{"formula": "gas-phase ligand exchange Ni(CH2CHCH2)Cp + Al(CH3)2Cl → NiCpCl + Al(CH2CHCH2)(CH3)2", "xc": "collision-limit rate theory on CCSD(T)//ωB97X-D3(BJ)", "remark": "not checked against measurements; no saddle was found, and the real rate may be far lower; a large T1 diagnostic; one step's saddle wasn't found in DFT; needs a change of spin, so may be far slower", "log10 of an upper bound on the rate constant in cm³ molecule⁻¹ s⁻¹ (100 °C, triplet path, high-pressure limit)": -28.9, "log10 of an upper bound on the rate constant in cm³ molecule⁻¹ s⁻¹ (200 °C, triplet path, high-pressure limit)": -24.6, "log10 of an upper bound on the rate constant in cm³ molecule⁻¹ s⁻¹ (300 °C, triplet path, high-pressure limit)": -21.8, "log10 of an upper bound on the rate constant in cm³ molecule⁻¹ s⁻¹ (400 °C, triplet path, high-pressure limit)": -19.8}
{"formula": "the gas-phase protolysis ScCl3 + (CH3)2NNH2 → Sc(CH3N(CH3)NH)Cl2 + HCl", "xc": "collision-limit rate theory on ωB97M-V//ωB97X-D3(BJ)", "remark": "this method missed its lab check on rates; no saddle was found, and the real rate may be far lower; the pair may be trapped as a complex", "log10 of an upper bound on the rate constant in cm³ molecule⁻¹ s⁻¹ (100 °C, high-pressure limit)": -12.2, "log10 of an upper bound on the rate constant in cm³ molecule⁻¹ s⁻¹ (200 °C, high-pressure limit)": -11.8, "log10 of an upper bound on the rate constant in cm³ molecule⁻¹ s⁻¹ (300 °C, high-pressure limit)": -11.5, "log10 of an upper bound on the rate constant in cm³ molecule⁻¹ s⁻¹ (400 °C, high-pressure limit)": -11.3}